First-principles data

HSE06 on r2SCAN+rVV10 geometries run on orthorhombic Pca2_1 ZrO2 with Al and Gd on 3.12% and 3.12% of the cation sites and compensating V_O on 1.56% of the O sites, stress-free, one quasi-random Zr30AlGdO63 cell, uniform polarization reversal with the polar and spacer layers swapping roles (remark: not checked against measurements) finished: transition-state energy for polarization switching, relative to the initial polar state = 23.3 meV per formula unit